Simulation summary

Formula, System, Method, Remark, Defect charge q stable over the whole In₀.₅Ga₀.₅As bandgap [e]
a Ga dangling bond (backed by three As) with added Cl near the interface of Al2O3 on In0.5Ga0.5As(110), "0.8 Å into the In0.5Ga0.5As from interface 2, the lower (110) face of In0.5Ga0.5As against Al2O3", r2SCAN, one site in one model; shallow levels aren't counted; a lower structure may be missing; the passivant also bonds to other atoms; includes a wider rearrangement of the stack, 0.00